## AlGeO₆Ta [P4₂nm], ε_[001] = +3%, uniaxial
DFT (PBEsol) results
electron effective mass: 0.69 m_e

## Hf₃O₁₈Ti₃Y₄ [Cm]
HSE06 hybrid DFT results
electron effective mass: 1.12 m_e

## AlO₃Si [P3̄1m]
DFT (PBEsol) results
electron effective mass: 1.06 m_e

## Bi₂Cu₂O₂SSe [P4mm]
TASK results
electron effective mass: 0.34 m_e

## Li3ClI2 [Imm2]
SCAN+rVV10 results
remark: doubtful
electron effective mass: 0.52 m_e

## C8H6Te2 [P21/c], at 1.5 GPa
r²SCAN+D3(BJ) results
remark: doubtful
electron effective mass: 1.62 m_e

## AlNaTe₂ [P3̄m1]
HSE06 hybrid DFT results
electron effective mass: 0.32 m_e

## Mg3Cd2HgSe6 [P3m1], at 4 GPa
HSE06 hybrid DFT results
electron effective mass: 0.15 m_e

## C₁₂H₂₈NiP₂Se₄ [P2₁/c], at a pressure of 1.5 GPa
r²SCAN+rVV10 results
electron effective mass: 2.35 m_e

## MgB2GeO6 [R-3], +1.5% shear strain between [1-100] and [0001]
HSE06 hybrid DFT results
electron effective mass: 1.02 m_e

## Cd4SnSe5 [I-4]
SCAN+rVV10 results
electron effective mass: 1.47 m_e

## HfSSe₇Sn₃ [P3m1]
r²SCAN+D3(BJ) results
electron effective mass: 0.49 m_e

## CrLi₃O₈ [I4̄2m]
vdW-DF2 results
remark: doubtful
electron effective mass: 3.26 m_e

## BrCl₂Li₂Rb [Immm], uniaxially strained by +1.6% along [010], zero transverse strain
HSE06 hybrid DFT results
electron effective mass: 0.40 m_e

## O₆SW [Cmmm]
TPSS results
remark: doubtful
electron effective mass: 0.58 m_e

## As₃Ga₂In₃P₂ [Cm]
DFT (PBEsol) results
remark: doubtful: the gap is so narrow that the bands may be inverted
electron effective mass: 0.02 m_e

## Ba₃O₇Ti₂ [Imm2], biaxial ε∥ = -3%, (010) plane
DFT (PBEsol) results
remark: doubtful: two programs disagree under PBEsol
electron effective mass: 0.58 m_e

## tin monoxide [Pmn2₁]
mTASK results
electron effective mass: 0.36 m_e

## bismuth diselenide [P1̄], at a pressure of 1 GPa
GAM results
electron effective mass: 0.14 m_e

## C4H4GaI3N2 [P-1]
DFT-LDA results
remark: doubtful
electron effective mass: 5.00 m_e

## RbSc₂Se₄Tl [P6̄m2], constrained to the RbY₂TlSe₄ lattice
rSCAN results
electron effective mass: 1.12 m_e

## moganite (silica) [C2/c], ε_[100] = -3%, uniaxial
MGGAC results
electron effective mass: 0.50 m_e
measured: SiO2 (amorphous): electron mass 0.5 m_e (film, tunnelling effective mass, thermally grown thin oxide, Fowler-Nordheim tunnelling)

## cyclododecasulfur (sulfur), at a pressure of 6 GPa
rev-vdW-DF2 results
electron effective mass: 0.39 m_e

## HfNO₂Y [I2₁2₁2₁]
r2SCAN meta-GGA results
electron effective mass: 0.57 m_e

## C₂H₈N₄O₃ [P2₁/c], at a pressure of 2 GPa
vdW-DF-C09 results
remark: doubtful
electron effective mass: 2.32 m_e

## CdCu₂Ga₂S₆Zn [P1]
BEEF-vdW results
electron effective mass: 0.14 m_e

## Ge2S3H2 [R-3], -1.5% biaxial strain in the (0001) plane
rev-vdW-DF2 results
electron effective mass: 0.69 m_e

## MgZn3Se2Te2 [Cmm2]
DFT (PBEsol) results
electron effective mass: 0.11 m_e

## cesium auride [Pm3̄m], at a pressure of 2 GPa
DFT (PBEsol) results
electron effective mass: 0.18 m_e

## niobium pentafluoride [P4/n]
vdW-DF results
electron effective mass: 3.77 m_e

## α-SnSe [Pnma], -1.5% uniaxial strain along [001]
vdW-DF-C09 results
electron effective mass: 0.18 m_e

## C₂H₇N₃O₂ [P1̄], at a pressure of 1 GPa
r²SCAN+rVV10 results
electron effective mass: 2.95 m_e